Simulation summary

| Formula | Functional | Remark | Result |
|---|---|---|---|
| amorphous Ti0.57Hf0.26Ta0.17Ox | r2SCAN+rVV10 | a learned potential made the glass | isochoric specific heat capacity from harmonic phonons at 500 K 0.492 kJ/(kg K); isochoric specific heat capacity from harmonic phonons at 600 K 0.510 kJ/(kg K) |
| amorphous Al43Mg23Si18B16 oxynitride with 47% N | r2SCAN+rVV10 | a learned potential made the glass | isochoric specific heat capacity from harmonic phonons at 500 K 1.05 kJ/(kg K); isochoric specific heat capacity from harmonic phonons at 600 K 1.11 kJ/(kg K) |
| amorphous Ge–Si–Se (36 at.% Ge, 14 at.% Si and 50 at.% Se) | r2SCAN+rVV10 | a learned potential made the glass | isochoric specific heat capacity from harmonic phonons at 500 K 0.348 kJ/(kg K); isochoric specific heat capacity from harmonic phonons at 600 K 0.351 kJ/(kg K) |
| amorphous TaSiOx (Ta:Si = 78:22) | r2SCAN+rVV10 | a learned potential made the glass | isochoric specific heat capacity from harmonic phonons at 100 K 0.137 kJ/(kg K); isochoric specific heat capacity from harmonic phonons at 150 K 0.201 kJ/(kg K); isochoric specific heat capacity from harmonic phonons at 200 K 0.252 kJ/(kg K); isochoric specific heat capacity from harmonic phonons at 250 K 0.292 kJ/(kg K); isochoric specific heat capacity from harmonic phonons at 300 K 0.322 kJ/(kg K); isochoric specific heat capacity from harmonic phonons at 400 K 0.365 kJ/(kg K) |